Calculations on a random solid solution of Ag0.083Ga1.917O3 (C2/m) with DFT-r2SCAN yield a mean magnitude of m_s(Ag) inside atomic spheres of 0.79 Bohr magnetons.
With r2SCAN+rVV10 with HSE06 band edges, we obtain for a substitutional I impurity at the Se site (I(Se)) in TeSe5 (C2) (4c lattice site at (0.11, 0.61, 0.34) in reduced coordinates) a (+/0) CTL above the VBM of 0.85 eV, a (+/0) CTL below the CBM of 0.53 eV, a (0/-) CTL above the VBM of 0.92 eV, a (0/-) CTL below the CBM of 0.46 eV, a (-/3-) CTL above the VBM of 1.21 eV and a (-/3-) CTL below the CBM of 0.17 eV.